Within PET-OMat-S (machine-learned potential), rhombohedral Fe-Sn compound Fe$_{3}$Sn$_{2}$ [R$\bar{3}$m] (+2% uniaxial deformation along [0001]) is found to have an atomic volume of 16.5 A^3/atom. Within SevenNet-l3i5 (machine-learned potential), trigonal Co-Pd-Ni compound Co$_{4}$Pd$_{3}$Ni$_{3}$ [P3m1] (+2% uniaxial deformation along [11$\bar{2}$0]) is found to have an atomic volume of 12.6 A^3/atom.